Simulation summary

r2SCAN+rVV10 run on cubic Ra3Ir4Sn4 in I-43m, No. 217 finished: density = 11.16 g/cm3, cohesive energy = 4.90 eV per atom, N(EF) = 0.679 per eV per atom
RPBE run on ScOsSi in P-62m, (11-21) surface finished: RPBE-calculated nitrogen adsorption energy ΔE_N* = -0.93 eV
r²SCAN run on orthorhombic Ca7Ag4Si4 in Imm2, No. 44 finished: total magnetic moment per atom = 0.0 Bohr magnetons per atom
PBE run on H-Si(O)-O-Si-NH2 surface dimer finished: E_strain + E_steric = 0.63 eV per dimer, E_ion = 4.67 eV